Formula  Space group  Case  Theory  IP [eV]  expt.
Al2O3  C2/c  (0 1 0) surface, 5.7 Å slab  DFT (PBEsol)  7.05  -
CdTe  Pbca  (0 1 0) surface, 4.6 Å slab  WC  5.68  CdTe (phase not stated): ionisation energy 5.78 eV (photothreshold)
BeCdSe2  Pna21  (1 0 0) surface, 16.8 Å slab  HISS  6.71  -
MgHg2Te3  Cmc21  (1 0 0) surface, 20.6 Å slab  DFT (r2SCAN)  5.49  -
VPO5  P4/nmm  sheet, 2 layers  HSE06+D3  8.79  -
CsCaI3  R-3c  (10-10) surface, 5.0 Å slab  hybrid DFT (HSE06)  7.11  -
InAlSe2  Cc  (0 1 0) surface, 8.7 Å slab  DFT (PBEsol)  5.25  -
ZnPSeS2  C2/m  two-dimensional (2D) nanosheet, 1 ML  r²SCAN+D3(BJ)  6.09  -
MnCoO4  C2/m  sheet, 3 layers  r²SCAN+D3(BJ)  8.16  -
LiCaAs  -  thin film exposing the (001) face, t ≈ 8 Å, outermost Ca atoms replaced with Sr  PBEsol+D3  2.16  -
PtGeTe  Pca21  (0 1 0) surface, 18.9 Å slab  r²SCAN+rVV10  5.11  -
TlSe-type InGaSe2  -  (1 0 0) surface, 4.1 Å slab  DFT (r2SCAN)  5.56  -